DFT (r2SCAN) gives a dilute Cu solute in Ni1 Pt1 Sn2 Zn3 in P6_3/mmc, hexagonal (remark: it replaces Zn) a dissolution enthalpy under solute-saturated conditions of -0.06 eV and a relaxation volume ΔV_rel of -3.2 Å³ per solute atom.